Calculated properties

In₄AlN₂Sb₃ (space group R3m) by hybrid DFT (HSE06) => density of states within about 0.2 eV of the Fermi energy 0.142 states/eV per atom
MgScGaS₄ (space group Imma) by DFT (r2SCAN) => computed band gap 0.80 eV
MgCdSTe (space group R3m) by DFT-LDA => computed direct gap E_g,dir 0.605 eV
CoCuIn₃ (space group P3m1), +3% biaxial strain in the (11-20) plane by DFT (PBEsol) => intrinsic resistivity at 300 K 12.8 μΩ·cm
Ga₄Al₃As₇ (space group R3m) by PET-OMAD-S (machine-learned potential) => K_0 65 GPa
V₂Cu (space group Fmmm) by rev-vdW-DF2 => density of states within about 0.2 eV of the Fermi energy 0.840 states/eV per atom, average Fermi velocity 3.291 10⁵ m/s
ferroelectric LiTaO₃ (space group R3c), -3% uniaxial strain along [0001] by HSE06+BSE => binding energy of the lowest zero-momentum exciton 0.588 eV, energy of the first bright exciton 4.443 eV, n(589 nm) with excitonic effects 2.381; vs experiment: unstrained LiTaO3 (trigonal, R3c): refractive index = 2.176 (at 633 nm)
LiZnAsO4 (space group I-4) by SevenNet-l3i5+D3(BJ) (machine-learned potential) => V/N 13.1 Å^3/atom